Calculations on a gain peak (mostly the C-H stretch of CH bonded to C and Si) in the infrared difference spectrum (after less before, reacting groups only, field normal to the surface, 20 cm-1 line width) of the step C2H2(g) → C2H2* (at the two atoms of one dimer (bare Si and bare Si)) on otherwise H-covered Si(001)-2×1 (2.4 nm² cell) with r2SCAN+rVV10 (remark: the product may have lower forms) yield an ω_harm of 3110 cm^-1.
Calculations on a loss peak (mostly the O-H stretch of weakly hydrogen-bonded OH bonded to Si) in the infrared difference spectrum (after less before, reacting groups only, field normal to the surface, 20 cm-1 line width) of the step O-H* + SiMe2(NMe2)2 → O-SiMe(NMe2)2* + CH4 on Q³ α-cristobalite SiO2(101) surface (4.9 SiOH nm⁻²) (1.6 nm² cell) with r2SCAN+rVV10 (remark: such values missed their lab check in r2SCAN+rVV10; the product may have lower forms) yield an ω_harm of 3697 cm^-1.